trigonal RhTe<sub>2</sub>Y<sub>6</sub> (space group P31m); DFT-HSE06; electronic DOS in a window of about ±0.4 eV centered on the Fermi energy: 0.783 states/eV per atom
tetragonal Ge<sub>4</sub>Pd<sub>5</sub>Pt<sub>4</sub> (space group I4/m); DFT-HSE06 (remark: doubtful: it includes the strain energy of another functional's geometry); formation energy from the elements: -0.6 eV atom⁻¹
(1 0 0)-oriented tetragonal FeIrLaSi<sub>2</sub> surface (space group I-4m2), 12.2 Å thin film; DFT-r2SCAN (remark: doubtful); mean NN distance: 2.494 Å; film thickness t from the outermost nuclear positions: 10.58 Å; separation of the closest pair of atoms: 2.321 Å
trigonal mercury telluride (space group P3<sub>2</sub>21), As<sub>Hg</sub> center, 1 out of 12; rev-vdW-DF2 (remark: doubtful: it includes the strain energy of another functional's geometry); substitutional energy: 0.7 eV
(1 1 0)-oriented tetragonal CrO<sub>4</sub>Sc surface (space group I4<sub>1</sub>/amd), 4.8 Å thin film; PBEsol+SOC; E<sub>vac</sub> − E<sub>CBM</sub>: 5.3 eV
(1 1 0)-oriented cubic AlMo<sub>2</sub>Ti surface (space group F-43m), 11.0 Å thin film; DFT-HSE06 (remark: doubtful: it includes the strain energy of another functional's geometry); γ<sub>surf</sub>: 2.3 J/m^2
Bi4Ta2O11 (space group P-1), Cd substituting for Bi (site 3 of 4), 1 in 8; DFT-r2SCAN; substitutional energy: 0.8 eV
tetragonal AgGa<sub>5</sub>Mg<sub>4</sub> (space group P4/mmm); r2SCAN-L (remark: doubtful); electronic DOS in a window of about ±0.2 eV centered on the Fermi energy: 0.313 states/eV per atom
orthorhombic CuPdSn<sub>4</sub> (space group Fmmm), Ag<sub>Cu</sub> center, 1 out of 4; DFT-r2SCAN; electronic DOS in a window of about ±0.4 eV centered on the Fermi energy: 0.382 states/eV per atom
monoclinic CuPt<sub>2</sub>Ru<sub>5</sub>Zn<sub>2</sub> (space group C2); r2SCAN+SOC; electronic DOS in a window of about ±0.4 eV centered on the Fermi energy: 1.027 states/eV per atom
S<sub>4</sub>Sb<sub>6</sub>Te<sub>5</sub>, neutral Te<sub>S</sub> center (site 1 of 4) in a sheet, 30-atom simulation cell; DFT-PBEsol (remark: doubtful); E<sub>vac</sub> − E<sub>CBM</sub>: 4.2 eV
(11-20)-oriented trigonal AlCNSi surface (space group P3m1), 6.2 Å thin film; DFT-HSE06; mean NN distance: 1.773 Å; film thickness t from the outermost nuclear positions: 4.692 Å; separation of the closest pair of atoms: 1.672 Å
(0 0 1)-oriented tetragonal CaLaSe<sub>2</sub> surface (space group I4<sub>1</sub>/amd), 17.8 Å thin film; DFT-r2SCAN (remark: doubtful); electron work function: 2.2 eV
hexagonal ordered In<sub>0.5</sub>Ga<sub>0.5</sub>Se<sub>0.5</sub>Te<sub>0.5</sub> (space group P6<sub>3</sub>mc), freestanding sheet, 2 monolayers; HSE06+D3; calculated lowest direct band-gap energy E<sub>dir</sub>: 1.825 eV
(0 1 0)-oriented orthorhombic CoIr surface (space group Pnma), 8.4 Å thin film; DFT-r2SCAN; electronic DOS in a window of about ±0.2 eV centered on the Fermi energy: 1.186 states/eV per atom; spin polarization P close to the Fermi level: -8.39 %; maximum atom-resolved spin moment: 2.039 Bohr magnetons
monoclinic S<sub>2</sub>Se<sub>3</sub>TeZn<sub>6</sub> (space group Cm), neutral V<sub>Zn</sub> center (site 6 of 6), 36-atom simulation cell; DFT-HSE06 (remark: doubtful: the k-mesh, or the interpolation on it, may be too coarse); calculated largest energy gap near the Fermi level: 2.294 eV
tetragonal Ni<sub>6</sub>TaZn (space group P4/mmm), neutral V<sub>Ni</sub> center (next to 8 Ni, 2 Ta and 2 Zn), relative to the pure elements, supercell of 32 atoms; r2SCAN+rVV10 (remark: doubtful: it includes the strain energy of another functional's geometry); defect formation enthalpy ΔH<sub>f</sub>: 1.9 eV
monoclinic Sn<sub>5</sub>SrTe<sub>6</sub> (space group C2/m); DFT-PBEsol; atomic volume: 32 Å^3/atom
tetragonal GeMgTa (space group P4/nmm); DFT-HSE06; calculated bandgap energy: 0.0 eV
W3Te4 (space group R-3), (10-11) surface, 14.1 Å film; r2SCAN+rVV10; electron work function: 5.0 eV
Zr4CO (space group Pnc2), neutral C vacancy, 24-atom cell, from the pure elements; DFT-HSE06 (remark: doubtful: it includes the strain energy of another functional's geometry); defect formation enthalpy ΔH<sub>f</sub>: 1.7 eV
(11-20)-oriented trigonal F<sub>6</sub>Na<sub>2</sub>Th surface (space group P-31m), 8.4 Å thin film; DFT-PBEsol; calculated bandgap energy: 5.2 eV
Fe2Sb3 (space group R-3c), (10-11) surface, 5.2 Å film; DFT-HSE06 (remark: doubtful); electron work function: 4.6 eV
(1 0 1)-oriented tetragonal Ca<sub>2</sub>Ga<sub>2</sub>Sr surface (space group P4/mbm), 7.7 Å thin film; DFT-HSE06 (remark: doubtful: it includes the strain energy of another functional's geometry); γ<sub>surf</sub>: 0.6 J/m^2
rhombohedral La<sub>2</sub>RhSe (space group R-3m), S<sub>Se</sub> center, 1 out of 7; DFT-r2SCAN; substitutional energy: -0.2 eV
tetragonal Ga<sub>2</sub>Se<sub>2</sub>Te (space group I4<sub>1</sub>md), Sb<sub>Te</sub> center, 1 out of 6; DFT-PBEsol; net magnetic moment of the simulation cell (spin only): 1 Bohr magnetons; maximum atom-resolved spin moment: 0.341 Bohr magnetons
orthorhombic strontium orthostannate (space group Pbam), neutral Sr<sub>i</sub> center, relative to the pure elements, supercell of 28 atoms; DFT-HSE06 (remark: doubtful: it includes the strain energy of another functional's geometry); defect formation enthalpy ΔH<sub>f</sub>: 3.8 eV
hexagonal silver aluminate (space group P6<sub>3</sub>/mmc), Ru<sub>Ag</sub> center, 1 out of 8; DFT-r2SCAN; net magnetic moment of the simulation cell (spin only): 2.938 Bohr magnetons
tetragonal C<sub>7</sub>Hf<sub>2</sub>Nb<sub>2</sub>Ta<sub>3</sub> (space group I4mm); DFT-HSE06; formation energy from the elements: -0.8 eV atom⁻¹
orthorhombic AlCuHg<sub>2</sub>Te<sub>4</sub> (space group Pmn2<sub>1</sub>), Ni<sub>Al</sub> center, 1 out of 4; r2SCAN+rVV10 (remark: doubtful); substitutional energy: 1.7 eV
monoclinic Ga<sub>2</sub>S<sub>4</sub>Te (space group C2/m); rev-vdW-DF2; average electron effective mass: 0.41 m0
(1 0 0)-oriented tetragonal Ba<sub>5</sub>Sr<sub>4</sub> surface (space group I4/mmm), 21.5 Å thin film; vdW-DF-cx; electronic DOS in a window of about ±0.2 eV centered on the Fermi energy: 0.811 states/eV per atom